ZnSe (F-43m) with P on 6.25% of the Se sites (1.4×10²¹ cm⁻³), periodic array of neutral dopants, at the undoped r2SCAN lattice, no spin-orbit coupling by r2SCAN (remark: not checked against measurements) → EV − EF 0.183 eV, energy difference between the conduction band edge and the Fermi level (Ec − EF) 1.991 eV
GaAlAs2 (P-4m2) doped with cadmium to 6.8×10²⁰ cm⁻³ (6.25% of the gallium sites), atomically ordered alloy, neutral dopants on a regular lattice, r2SCAN cell of the dopant-free crystal, SOC off by LAK on r2SCAN geometries (remark: not checked against measurements) → EV − EF 0.175 eV, energy difference between the conduction band edge and the Fermi level (Ec − EF) 1.923 eV
V-substituted 2H-MoSe2 (P63/mmc, 4.17% of Mo replaced, N_V = 6.7×10²⁰ cm⁻³), bulk layered material, ordered neutral dopants, lattice constants fixed at pristine r2SCAN+rVV10 values, SOC neglected by TASK on r2SCAN+rVV10 geometries (remark: not checked against measurements; the sampled k-points may miss some valleys) → valence band maximum relative to the Fermi level in the undoped crystal with the same hole density and a uniform neutralising background 0.304 eV
cubic BN (F-43m) doped with Mg on 6.25% of the B sites (5.3×10²¹ cm⁻³), periodically repeated neutral dopants, lattice constants fixed at the undoped r2SCAN values, no SOC by LAK on r2SCAN geometries (remark: not checked against measurements) → valence band maximum relative to the Fermi level in the undoped crystal with the same hole density and a uniform neutralising background 0.511 eV